First-principles data

| formula | system | theory | remark | result |
|---|---|---|---|---|
| Ca-site co-substituted CaTiO3 perovskite (1 La + 1 Na, 8-f.u. cell) | most stable configuration found, fully relaxed, Pm symmetry, pseudocubic a ≤ b ≤ c, clamped single-domain values at 0 K | DFT-LDA | the same calculation in r2SCAN+rVV10 missed its lab check; the perovskite cell's tilts and polarity may come from its cation order; the cell is polar, so this may be a frozen ferroelectric's response; r2SCAN+rVV10 overestimates undoped CaTiO3's permittivity | mean static relative permittivity 141; static dielectric constant ε_0 in the a direction 174; static permittivity ε_b 128; static permittivity ε_c 120 |
| cation-codoped polar orthorhombic Hf0.5Zr0.5O2 containing Sr (3.12% of cation sites) and W (3.12% of cation sites) | zero pressure, one Hf15Zr15SrWO64 SQS | r2SCAN+rVV10 | - | mean static dielectric constant at fixed strain 24.1; static dielectric constant for E ∥ a (long axis), clamped cell 21.0; static dielectric constant along b at fixed strain 26.0; low-frequency dielectric constant along [001], the polar axis, at constant strain 25.4 |
| tetragonal (P42/nmc) ZrO2 doped with Mg on 3.12% of the cation sites, with compensating vacancies on 1.56% and uncompensated vacancies on 1.56% of the O sites | zero pressure, one Zr31MgO62 SQS | HSE06 hybrid DFT | the same calculation in r2SCAN+rVV10 missed its lab check | mean static dielectric constant at fixed strain 47.6; smallest principal component of the clamped static dielectric tensor 19.6; intermediate principal low-frequency dielectric constant at constant strain, ionic plus electronic 61.4; largest eigenvalue of the static dielectric tensor at fixed strain 61.8 |
| BaTiO3 in the perovskite structure with 1 Sr and 1 Hf substituting for Ba and Ti, respectively, per 8 f.u. | single stress-free SQS, space group R3m, pseudocubic axes a ≤ b ≤ c, single-domain response at 0 K and constant strain | DFT-LDA | the same calculation in r2SCAN+rVV10 missed its lab check; the cell is polar, so this may be a frozen ferroelectric's response | mean static relative permittivity 62.3; static dielectric constant ε_0 in the a direction 62.3; static permittivity ε_b 62.3; static permittivity ε_c 62.3 |
| (Zn, W) co-doped rutile TiO2 with 1 Zn and 1 W on Ti sites in 16 formula units | lowest-energy configuration found, zero stress, Fmm2, ideal rutile axes a ≤ b, single domain at 0 K, clamped strain | r2SCAN+rVV10 with PBEsol's Born charges and ε∞ | this method missed its lab check; functionals disagree over twofold along one direction; undoped rutile TiO2 comes out much too soft | mean static relative permittivity 349; static dielectric constant ε_0 in the a direction 342; static permittivity ε_b 342; static permittivity ε_c 364 |
| orthorhombic Pca2_1 Hf0.5Zr0.5O2 with Al and Gd on 3.12% and 3.12% of the cation sites and compensating V_O on 1.56% of the O sites | zero pressure, one Hf15Zr15AlGdO63 SQS | HSE06 hybrid DFT | - | mean static dielectric constant at fixed strain 23.2; static dielectric constant for E ∥ a (long axis), clamped cell 19.2; static dielectric constant along b at fixed strain 24.8; low-frequency dielectric constant along [001], the polar axis, at constant strain 25.6 |
| K/Nb co-doped perovskite BaTiO3 (2 K_Ba + 2 Nb_Ti per 8 f.u.) | one quasirandom supercell, unstressed, monoclinic Cm, pseudocubic a ≤ b ≤ c, single domain at T = 0 K under constant strain | DFT-LDA | the same calculation in r2SCAN+rVV10 missed its lab check; the cell is polar, so this may be a frozen ferroelectric's response | mean static relative permittivity 85.9; static dielectric constant ε_0 in the a direction 105; static permittivity ε_b 105; static permittivity ε_c 48.6 |
| Ti-doped tetragonal Hf0.5Zr0.5O2 (P42/nmc) with 12.5% of the cation sites substituted | Hf14Zr14Ti4O64 SQS supercell, one configuration, matched to the polar phase's (111) plane at +2% biaxial strain, own lowest-energy orientation | DFT-LDA | the same calculation in r2SCAN+rVV10 missed its lab check; the tetragonal cell is distorted, and is tetragonal only on average; linear only in small fields | mean static dielectric constant at fixed strain 37.7; out-of-plane static dielectric constant (constant strain, fourfold axis ~55° from the surface normal) 33.2; smallest principal component of the clamped static dielectric tensor 19.8; intermediate principal low-frequency dielectric constant at constant strain, ionic plus electronic 41.8; largest eigenvalue of the static dielectric tensor at fixed strain 51.6 |
| tetragonal P42/nmc ZrO2 with Sr and W substituting 6.25% and 6.25% of the cations, respectively | zero pressure, one Zr28Sr2W2O64 SQS | r2SCAN meta-GGA | the same calculation in r2SCAN+rVV10 missed its lab check; the tetragonal cell is distorted, and is tetragonal only on average | mean static dielectric constant at fixed strain 50.6; smallest principal component of the clamped static dielectric tensor 21.8; intermediate principal low-frequency dielectric constant at constant strain, ionic plus electronic 50.8; largest eigenvalue of the static dielectric tensor at fixed strain 79.1 |
| Pca2₁ HfO2 with 12.5% V on cation sites and 6.25% N on anion sites | zero pressure, one Hf28V4O60N4 SQS | DFT (PBEsol) | - | mean static dielectric constant at fixed strain 26.7; static dielectric constant for E ∥ a (long axis), clamped cell 20.9; static dielectric constant along b at fixed strain 29.7; low-frequency dielectric constant along [001], the polar axis, at constant strain 29.5 |
| perovskite SrZrO3 with 1 Sc for Zr and 1 interstitial H in 8 formula units | lowest arrangement found, stress-free, space group P1, pseudocubic axes a ≤ b ≤ c, single domain at 0 K and fixed strain | DFT-LDA | the same calculation in r2SCAN+rVV10 missed its lab check; the cell is polar, so this may be a frozen ferroelectric's response | mean static relative permittivity 30.4; static dielectric constant ε_0 in the a direction 27.5; static permittivity ε_b 29.7; static permittivity ε_c 33.9 |
| tetragonal (P42/nmc) ZrO2 with Ca on 6.25% of the cation sites and Nb on 12.5% of the cation sites | stress-free, one quasi-random Zr26Nb4Ca2O64 cell | HSE06 hybrid DFT | the same calculation in r2SCAN+rVV10 missed its lab check; the tetragonal cell is distorted, and is tetragonal only on average; the cell is held, and may deform if free; linear only in small fields; functionals disagree widely | mean static dielectric constant at fixed strain 40.3; smallest principal component of the clamped static dielectric tensor 19.1; intermediate principal low-frequency dielectric constant at constant strain, ionic plus electronic 39.3; largest eigenvalue of the static dielectric tensor at fixed strain 62.4 |
| tetragonal (P42/nmc) Hf0.25Zr0.75O2 with Ti on 3.12% of the cation sites | stress-free, one quasi-random Zr24Hf7TiO64 cell | r2SCAN meta-GGA | the same calculation in r2SCAN+rVV10 missed its lab check | mean static dielectric constant at fixed strain 62.5; smallest principal component of the clamped static dielectric tensor 18.1; intermediate principal low-frequency dielectric constant at constant strain, ionic plus electronic 84.0; largest eigenvalue of the static dielectric tensor at fixed strain 85.4 |
| polar orthorhombic (Pca21) ZrO2 with Ca on 6.25% of the cation sites and compensating vacancies on 3.12% of the O sites | (001) film at 0% biaxial strain, one quasi-random Zr30Ca2O62 cell | r2SCAN+rVV10 | not checked against measurements; the polar phase is strongly distorted | mean static dielectric constant at fixed strain 30.3; out-of-plane static relative permittivity of the film, strain-clamped 38.8; orientationally averaged ε_∞ 4.92; static dielectric constant for E ∥ a (long axis), clamped cell 23.0; static dielectric constant along b at fixed strain 29.1; low-frequency dielectric constant along [001], the polar axis, at constant strain 38.8 |
| (B_Mg)_2(V_Mg)_1 in rock-salt MgO, 16-f.u. cell | lowest arrangement found, stress-free, space group Fmm2, pseudocubic axes a ≤ b ≤ c, single domain at 0 K and fixed strain | r2SCAN+rVV10 with PBEsol's Born charges and ε∞ | this method missed its lab check; r2SCAN+rVV10 misses the rise in permittivity seen in real (Be,Mg)O films | mean static relative permittivity 9.35; static dielectric constant ε_0 in the a direction 8.38; static permittivity ε_b 8.38; static permittivity ε_c 11.3 |
| Sc-doped tetragonal (P42/nmc) HfO2 with Sc on 12.5% of cation sites and compensating vacancies on 3.12% of O sites | Hf28Sc4O62 SQS supercell, one configuration, matched to the polar phase's (001) plane at 0% biaxial strain, own lowest-energy orientation | DFT (PBEsol) | the same calculation in r2SCAN+rVV10 missed its lab check; the tetragonal cell is distorted, and is tetragonal only on average | mean static dielectric constant at fixed strain 31.9; static κ normal to the film at fixed strain, in-plane fourfold axis 33.9; smallest principal component of the clamped static dielectric tensor 20.5; intermediate principal low-frequency dielectric constant at constant strain, ionic plus electronic 34.1; largest eigenvalue of the static dielectric tensor at fixed strain 41.2 |
| Pca2₁ ZrO2 with 6.25% Sc on cation sites and 3.12% Cl on anion sites | zero pressure, one Zr30Sc2O62Cl2 SQS | HSE06 hybrid DFT | - | mean static dielectric constant at fixed strain 26.0; static dielectric constant for E ∥ a (long axis), clamped cell 21.9; static dielectric constant along b at fixed strain 27.2; low-frequency dielectric constant along [001], the polar axis, at constant strain 28.8 |
| perovskite BaTiO3 with 1 La for Ba and 1 K for Ba in 8 formula units | lowest arrangement found, stress-free, space group Cm, pseudocubic axes a ≤ b ≤ c, single domain at 0 K and fixed strain | r2SCAN+rVV10 with PBEsol's Born charges and ε∞ | this method missed its lab check; functionals disagree over twofold along one direction; the cell is polar, so this may be a frozen ferroelectric's response | mean static relative permittivity 75.6; static dielectric constant ε_0 in the a direction 79.7; static permittivity ε_b 79.7; static permittivity ε_c 67.3 |
| Lu-doped tetragonal (P42/nmc) HfO2 with Lu on 6.25% of cation sites and compensating vacancies on 1.56% of O sites | Hf30Lu2O63 SQS supercell, one configuration, matched to the polar phase's (111) plane at +2% biaxial strain, own lowest-energy orientation | DFT-LDA | the same calculation in r2SCAN+rVV10 missed its lab check; the tetragonal cell is distorted, and is tetragonal only on average | mean static dielectric constant at fixed strain 27.2; out-of-plane static dielectric constant (constant strain, fourfold axis ~55° from the surface normal) 23.5; smallest principal component of the clamped static dielectric tensor 19.8; intermediate principal low-frequency dielectric constant at constant strain, ionic plus electronic 27.9; largest eigenvalue of the static dielectric tensor at fixed strain 33.8 |
| P21/c ZrO2 with N and Cl substituting for 3.12% and 3.12% of the anions respectively | no external stress, supercell composition Zr32O60N2Cl2 | HSE06 hybrid DFT | - | mean static dielectric constant at fixed strain 20.0; smallest principal component of the clamped static dielectric tensor 17.0; intermediate principal low-frequency dielectric constant at constant strain, ionic plus electronic 20.5; largest eigenvalue of the static dielectric tensor at fixed strain 22.4 |
| perovskite SrHfO3 with 2 Bi for Sr and 1 Sr vacancy in 8 formula units | lowest arrangement found, stress-free, space group Pm, pseudocubic axes a ≤ b ≤ c, single domain at 0 K and fixed strain | r2SCAN+rVV10 with PBEsol's Born charges and ε∞ | this method missed its lab check; the cell is polar, so this may be a frozen ferroelectric's response | mean static relative permittivity 33.7; static dielectric constant ε_0 in the a direction 40.3; static permittivity ε_b 25.8; static permittivity ε_c 35.1 |
| cation-codoped polar orthorhombic Hf0.5Zr0.5O2 containing Y (6.25% of cation sites) and W (3.12% of cation sites) | zero pressure, one Zr15Hf14Y2WO64 SQS | HSE06 hybrid DFT | - | mean static dielectric constant at fixed strain 23.7; static dielectric constant for E ∥ a (long axis), clamped cell 20.3; static dielectric constant along b at fixed strain 26.0; low-frequency dielectric constant along [001], the polar axis, at constant strain 24.9 |
| monoclinic P21/c Hf0.5Zr0.5O2 with 12.5% cation-site Tm doping and 3.12% of O sites vacant for charge compensation | zero pressure, one Hf14Zr14Tm4O62 SQS | DFT-LDA | - | mean static dielectric constant at fixed strain 17.9; smallest principal component of the clamped static dielectric tensor 15.4; intermediate principal low-frequency dielectric constant at constant strain, ionic plus electronic 18.2; largest eigenvalue of the static dielectric tensor at fixed strain 20.0 |
| monoclinic (P21/c) HfO2 with N on 3.12% of the anion sites and H on 3.12% of the anion sites | stress-free, Hf32O60N2H2 cell | r2SCAN meta-GGA | - | mean static dielectric constant at fixed strain 17.5; smallest principal component of the clamped static dielectric tensor 14.9; intermediate principal low-frequency dielectric constant at constant strain, ionic plus electronic 18.4; largest eigenvalue of the static dielectric tensor at fixed strain 19.1 |
| P21/c monoclinic phase of Hf0.5Zr0.5O2 with La dopants on 12.5% of cation sites and Mo co-dopants on 6.25% | zero pressure, one Hf13Zr13La4Mo2O64 SQS | DFT (PBEsol) | the monoclinic phase is strongly distorted | mean static dielectric constant at fixed strain 28.4; smallest principal component of the clamped static dielectric tensor 20.2; intermediate principal low-frequency dielectric constant at constant strain, ionic plus electronic 30.7; largest eigenvalue of the static dielectric tensor at fixed strain 34.2 |
| (100)-oriented anatase TiO2/GeO2 superlattice | 3 and 1 cation planes in turn, stress-free, space group Pmma, the ideal anatase cell's axes, single domain at 0 K and fixed strain | DFT-LDA | the same calculation in r2SCAN+rVV10 missed its lab check | mean static relative permittivity 29.3; out-of-plane ε_s 30.7; static dielectric constant ε_0 in the a direction 30.7; static permittivity ε_b 36.6; static permittivity ε_c 20.6 |
| monoclinic (P21/c) ZrO2 with Ge on 6.25% of the cation sites and Sn on 6.25% of the cation sites | stress-free, one quasi-random Zr28Ge2Sn2O64 cell | HSE06 hybrid DFT | - | mean static dielectric constant at fixed strain 19.2; smallest principal component of the clamped static dielectric tensor 16.1; intermediate principal low-frequency dielectric constant at constant strain, ionic plus electronic 19.4; largest eigenvalue of the static dielectric tensor at fixed strain 22.0 |